Compound & Case & Theory & Remark & ¹⁷O quadrupolar coupling constant C_Q [MHz] \\
\hline
amorphous InGaZnO4 (a-InGaZnO4) & O atom (bonded to 1 In, 1 Ga and 2 Zn at 1.84 to 2.29 Å), quenched, defect-free, sample ID 7 & HSE06 on r2SCAN geometries & such values missed their lab check; a learned potential made the glass & -2.78 \\